Computed values

According to HSE06, a missing aluminum atom near the interface of Al₀.₂₅Ga₀.₇₅N coherently grown on GaN(0001) (1.0 Å into the Al0.25Ga0.75N from interface 2, the N face, (000-1), of GaN against Al0.25Ga0.75N, at a site bonded to 4 N, Fermi level at the VBM of GaN, against fcc Al) (remark: one site in one model; a hybrid's energy for a metal is a doubtful reference; not checked against measurements) has a formation energy for a defect charge of 0 of 9.72 eV, a formation energy for a defect charge of -1 of 11.10 eV, a formation energy for a defect charge of -2 of 12.86 eV and a formation energy for a defect charge of -3 of 15.03 eV.